CoPtAl2 (space group P4/mmm) by PET-OMat-S (machine-learned potential) -> cell volume per atom 13.2 A^3/atom
B₈N₇P (space group Fmm2) by DFT (LDA) -> formation energy from the elements -1.11 eV per atom
SnO₂ (tin oxide) (space group P3₁21), 5 GPa by GW (G0W0@PBE) -> theoretical lowest direct band-gap energy E_dir 2.507 eV [expt.: SnO2 (P42/mnm) at ambient pressure: band gap = 3.6 eV (bulk)]
HgZnSSe (space group P3m1), -3.6% biaxial strain in the (10-10) plane by PBE0 (remark: doubtful: the step to a band edge, which was taken from another method's bands, may not hold here) -> theoretical lowest direct band-gap energy E_dir 1.362 eV
wurtzite MgTe, biaxially strained by -1% in the (0001) plane by DFT (r2SCAN) -> reciprocal of the direction-averaged inverse hole effective mass 0.541 mₑ, energy relative to the unstrained structure 1.472 meV atom⁻¹, mean in-plane normal stress in the tension-positive convention -0.688 GPa
Pb2SnTiO6 (space group P4/mmm), at 3 GPa by DFT (r2SCAN) -> theoretical electronic band gap 2.18 eV
Si₂N₂O (space group Cmc2₁), biaxially strained by +2.4% in the (010) plane by HSE06@PBE -> theoretical lowest direct band-gap energy E_dir 6.058 eV
CsAgO (cesium silver oxide) (space group I4/mmm), starting from the I4̄m2 structure by LAK -> theoretical electronic band gap 1.80 eV
CaHfS₃ (calcium hafnium sulfide) (space group P3m1), same cell size and shape as SrHfS₃ by DFT (PBE) -> lowest optical phonon frequency at Γ (imaginary shown as negative) 88.77 cm-1
intermetallic Th₃Al₂ (space group P4/mbm) by r2SCAN+SOC -> electronic density of states near the Fermi level (within about 0.2 eV) 1.123 states/eV per atom
Au (space group Im-3m) by optB88-vdW -> electronic density of states near the Fermi level (within about 0.2 eV) 0.279 states/eV per atom, mean Fermi speed 14.28 10⁵ m/s, E − E_fcc 19.77 meV atom⁻¹
stannite-type Cu₂CdSiTe₄, 8 GPa by DFT (r2SCAN) (remark: without LO-TO splitting) -> ω_max(Γ) 406 cm-1
Ba2ZrS4 (space group I4/mmm), -1% biaxial strain in the (001) plane by DFT (PBEsol) -> energy relative to the unstrained structure 2.501 meV atom⁻¹, mean in-plane normal stress in the tension-positive convention -1.453 GPa
HfTi₂WN₄ (hafnium titanium tungsten nitride) (space group P3m1), 4.5 GPa by DFT (PBE) -> a 2.948 Å, lattice parameter c 10.78 Å, mass density 10.52 g/cm3, nearest-neighbor distance averaged over all atoms 2.130 Å, average of the 6 shortest interatomic distances from the W site 2.143 Å
intermetallic ScPtCdAl (space group F4̄3m) by DFT (PBEsol) -> formation energy from the elements -0.56 eV per atom
SnPI (space group P3m1) by PBE+D3(BJ) (remark: without LO-TO splitting) -> ω_max(Γ) 288 cm-1
spinel CuGa₂O₄ (space group Fd3̄m) by DFT (PBEsol) (remark: doubtful: it includes the strain energy of another functional's geometry) -> formation energy from the elements -1.51 eV per atom [expt.: formation enthalpy = -1.8182 eV/atom (298 K)]
Ca₃BiVO₇ (calcium bismuth vanadium oxide) (space group I4mm) by rSCAN -> theoretical electronic band gap 0.00 eV
AlCl₃ (aluminum chloride), freestanding sheet, +1% in-plane biaxial strain by DFT (PBEsol) -> electron affinity χ 2.34 eV
CdTe (space group Fm-3m), on the lattice of MnTe by DFT (LDA) -> B0 150 GPa [expt.: unstrained CdTe (4-coordinated): bulk modulus = 42 GPa]
AuCu3-type ScGa₃ by PBE+SOC -> electronic density of states near the Fermi level (within about 0.2 eV) 0.420 states/eV per atom, mean Fermi speed 6.928 10⁵ m/s
PbSb₂O₆ (space group P3̄1m) by HSE06@PBE -> theoretical lowest direct band-gap energy E_dir 3.653 eV
Si₄GeCSn₂ (space group Pm) by PET-OMat-S (machine-learned potential) -> formation energy from the elements 0.29 eV per atom
Ga4AlPSb4 (space group Cm) by DFT (LDA) -> reciprocal of the direction-averaged inverse hole effective mass 0.071 mₑ
Ga₂SeTe₂, freestanding sheet by DFT (r2SCAN) (remark: doubtful) -> work function φ 5.58 eV
CsScBr₂Cl (space group P4/mmm), biaxially strained by +0.75% in the (110) plane by rev-vdW-DF2 -> cell volume per atom 30.1 A^3/atom
WSTe (space group Cm), under uniaxial strain of -1.6% in the [100] direction by PBE+D3(BJ) -> theoretical lowest direct band-gap energy E_dir 1.326 eV
TlCu₄Se₃ (thallium copper selenide) (space group P4/mmm) by DFT (LDA) -> electronic density of states near the Fermi level (within about 0.2 eV) 0.311 states/eV per atom
MgNi₄PbSi₂ (magnesium nickel lead silicide) (space group P6̄m2) by DFT (PBEsol) -> mass density 7.978 g/cm3, nearest-neighbor distance averaged over all atoms 2.410 Å, a 3.891 Å, lattice parameter c 8.296 Å, average of the 14 shortest interatomic distances from the Mg site 2.730 Å
Sr₂RuNbO₆ (strontium ruthenium niobium oxide) (space group I4/m), biaxially strained by -1.5% in the (001) plane by DFT (PBE) -> electronic density of states near the Fermi level (within about 0.2 eV) 0.340 states/eV per atom, spin polarisation of the electronic states near the Fermi level -68.15 %, maximum atom-resolved spin moment 0.644 μB
hcp Al (space group P63/mmc), -2.4% biaxial strain in the (0001) plane, other dimensions held by DFT (PBE) (remark: without LO-TO splitting) -> ω_max(Γ) 325 cm-1
Ta₃MoSi₄ (tantalum molybdenum silicide) (space group Pm) by PET-OMat-S (machine-learned potential) -> cell volume per atom 15.2 A^3/atom